DFT results

Ni2MnSb (space group Pm-3m, cubic), ε_biax = -1.2% in the (001) plane by PBEsol => average DOS within approximately ±0.4 eV of the Fermi level 0.586 states/eV per atom, spin polarisation in the vicinity of the Fermi level -1.11 %, maximum local spin moment 3.515 μ_B, total energy per atom referenced to zero strain 1.191 meV/atom, mean in-plane stress (negative in compression) -1.232 GPa